When arsenic at the oxygen position in B1 magnesium oxide (charge state +1, 2 unpaired electrons, free-carrier scattering neglected, defect concentration 1 × 10²⁰ cm⁻³) is calculated with PBEsol (partly with r²SCAN force constants) + T-matrix and Boltzmann transport (remark: the same calculation in r2SCAN missed its lab check on dopants that give free carriers; the defect's scattering is probably a little low; leaves out scattering by the defect's spin or reorientation), the LTC at 300 K with the defect modelled solely by changes in interatomic force constants is 34.6 W/m-K.